Calculated properties

clean germanium (001) surface with a 2×1 reconstruction, neutral Si atom on Ge's site, periodic surface cell, 1.28 nm² | r2SCAN+rVV10 | average Si–host bond length in the topmost atomic layer: 2.41 Å | mean Si–host bond length with Si one atomic layer below the topmost layer: 2.43 Å | mean length of the Si atom's bonds to the host (in the third atomic layer (between the dimer rows)): 2.43 Å | mean length of the Si atom's bonds to the host (in the third atomic layer (under a dimer row)): 2.41 Å | mean length of the Si atom's bonds to the host (in the fourth atomic layer (between the dimer rows)): 2.43 Å | mean length of the Si atom's bonds to the host (in the fourth atomic layer (under a dimer row)): 2.39 Å
clean InN (11-20), reaction Si (adatom) + In (top layer) → Si (top layer) + In (adatom) (incorporation of an adatom), periodic surface cell, 1.40 nm² | r2SCAN+rVV10 | d<sub>avg</sub>(Si–host) for the Si adatom's bonds: 1.94 Å